Simulation summary

[rev-vdW-DF2] HCN* on CH-precovered Ru(0001), 9.8 CH nm⁻², slab area 1.02 × 10⁻¹⁴ cm² per cell: shortest C-Ru distance (adsorbate C, surface Ru) = 2.08 Å, shortest N-Ru distance (adsorbate N, surface Ru) = 2.00 Å, length of the C–H bond in the adsorbed state = 1.10 Å, length of the C–N bond in the adsorbed state = 1.32 Å